| Formula | Space group | Functional | Average distance from Cl to its 4 nearest neighbors [Å] |
|---|---|---|---|
| triclinic InLiNa2Br4Cl2 | #1 | DFT (r2SCAN) | 2.675 |
| orthorhombic Tl4Hg2ClF3 | #21 | DFT (r2SCAN) | 2.839 |